{"compound": "PbMg2SeTe2", "space_group": "Cm", "system": "on the lattice of PbCd2SeTe2", "method": "DFT-r2SCAN", "calculated energy band gap [eV]": 1.6}
{"compound": "Y2In2AlN5", "space_group": "Imm2", "method": "HSE06@PBE", "calculated energy band gap [eV]": 2.3}
{"compound": "IrPt7", "space_group": "Cmmm", "method": "DFT-PBEsol", "calculated energy band gap [eV]": 0.0}
{"compound": "Pt3Sb", "space_group": "I4/mmm", "system": "+2.25% shear deformation between [100] and [001]", "method": "DFT-r2SCAN", "calculated energy band gap [eV]": 0.0}
{"compound": "WS2", "system": "sheet, +2% uniaxial strain in its plane, at right angles to a shortest lattice vector", "method": "DFT-r2SCAN", "calculated energy band gap [eV]": 1.7}
{"compound": "RbSnBr3", "space_group": "Pm-3m", "method": "TPSS", "calculated energy band gap [eV]": 0.7}
{"compound": "InYAl4N6", "space_group": "P3m1", "method": "LAK", "calculated energy band gap [eV]": 2.3}
{"compound": "LiCuS", "space_group": "F-43m", "system": "at 4 GPa", "observed": "LiCuS (phase not stated): optical gap = 2.5 eV (assuming forbidden direct transition, sputtered film, optical transmission and reflection)", "method": "PBEsol+D3(BJ)", "calculated energy band gap [eV]": 1.4}
{"compound": "RuO4", "space_group": "C2/c", "method": "r2SCAN+D3(BJ)", "calculated energy band gap [eV]": 2.6}
{"compound": "Au2SnTe3", "space_group": "Imm2", "method": "DFT-PBE", "calculated energy band gap [eV]": 0.0}
{"compound": "LaBiGa2O6", "space_group": "P-3m1", "system": "in the unit cell of LaBiAl2O6", "method": "DFT-PBE", "calculated energy band gap [eV]": 2.2}
{"compound": "Hf2CoNiSi2", "space_group": "R3m", "system": "under uniaxial strain of -0.5% in the [0001] direction", "method": "DFT (LDA)", "calculated energy band gap [eV]": 0.0}